First-principles data

Compound	Space group	Method	Result
Al2CoZr	Cmcm	r²SCAN	net spin moment 0.00 Bohr magnetons per atom
CaRuAl2	Cmcm	r²SCAN	cell volume per atom 19.9 Å³/atom
IrCsO4	Pbcm	r²SCAN	calculated density 7.01 g/cm^3; energy above the lowest-energy combination of other phases 136 meV per atom; E_coh 4.07 eV per atom; DOS(E_F) 0.64 per eV per atom
CdAgTlSe2	Pnma	r2SCAN+rVV10	bulk modulus B_0 40 GPa